r²SCAN-D4/SMD//B3LYP-D4 predicts that Al–N bond cleavage in Al(OH)2(H2O)-NHAl(OH)2(H2O) (a cluster model of AlN) by NH3 in aqueous solution (3 further explicit waters, etchant at 1 mol/L, a path on which the metal first binds the new group) (remark: this method missed its lab check; the metal has fewer neighbors than in many solids, so may react far more easily than its film; the metal may hold too few waters; ωB97M-V's barriers on metals are below measured ones; forms with a further bridge, which can be much lower, were left out) has a log10 of the Eyring rate per bond in s⁻¹ (25 °C, 1 mol/L of etchant) of 2.4.

HSE06 ΔSCF on r²SCAN+rVV10 geometries predicts that an O atom (in CHO2; bonded to C, and to La of the surface; accepting an H bond from O) of reacted HCOOH (split into CHO2 (on La) and H (on O)) on clean (0001) surface of hexagonal La2O3 (coverage 0.83 per nm²) (remark: its lab check passed, but had no case like this; other products may be lower; a little less sure, as it converged slowly) has a core-level O 1s binding energy (from the vacuum level of the adsorbate-free surface, calibrated to one measured line) of 536.39 eV.

rev-vdW-DF2 gives an ordered monolayer of the aminosilane C12H29NSi (O-H* + R-SiMe2(NMe2) → O-SiMe2R* + HNMe2, R = octyl) on hydroxylated wurtzite ZnO(0001), with 5.6 bridging OH per nm² (2.77 molecules per nm², 1 per cell) (remark: this kind of calculation missed its lab check; the polar slab has an unscreened field) a monolayer thickness (from the uncoated surface's top atom to the molecules', not counting H) of 7.5 Å.

rev-vdW-DF2 predicts that Ru(tmm)(CO)2 adsorbed on Al/Ru-terminated RuAl(110) (tmm: trimethylenemethane) has a net Bader charge on the adsorbate of -2.46 e, a work function change on adsorption (one adsorbate per 1.01 nm²) of -0.31 eV and a highest harmonic wavenumber of the adsorbate of 3031 cm-1.